[TM] Nb-Ni compound NbNi7 (Fm-3m): formation energy = -0.07 eV/atom
[BEEF-vdW] PdLi4 (Immm): formation energy = -0.24 eV/atom
[PBEsol] Cr-W-Mn-Rh compound CrWMn2Rh12 (I4/mmm): formation energy = -0.17 eV/atom
[PBEsol] La2Ni2SnSiN2 (P4mm): formation energy = -0.96 eV/atom
[r2SCAN] magnesium ytterbium tungsten oxide Mg2YbWO6 (R3): formation energy = -3.01 eV/atom
[r2SCAN] Sr-Pd-Cu-Zn compound Sr4PdCuZn2 (P-62m): formation energy = -0.31 eV/atom
[HSE06] iron cobalt nitride Fe3CoN4 (P-43m) (remark: doubtful: it includes the strain energy of another functional's geometry): formation energy = 0.49 eV/atom
[r2SCAN] lanthanum nickel copper silicide La2NiCuSi4 (Amm2): formation energy = -0.75 eV/atom
[PBEsol] NbTaCu2Al4 (C2): formation energy = -0.14 eV/atom
[SevenNet-0 (machine-learned potential)] Zn3CdGe4As6Sb2 (P1): formation energy = -0.10 eV/atom
[r2SCAN] Pd2Cu2Sn (C2/m): formation energy = -0.24 eV/atom
[SevenNet-0+D3(BJ) (machine-learned potential)] scandium aluminum gallium nitride ScAl6GaN8 (P3m1): formation energy = -1.43 eV/atom
[r2SCAN] Ti3In5 (Cmmm): formation energy = -0.18 eV/atom
[MACE-MPA-0 (machine-learned potential)] Hf-Fe-Rh-In compound HfFeRhIn (F-43m): formation energy = -0.42 eV/atom
[r2SCAN] Hf-Ag compound Hf5Ag3 (P4/mmm): formation energy = -0.05 eV/atom
[r2SCAN] Sr3Sn2GeF18 (R32): formation energy = -3.31 eV/atom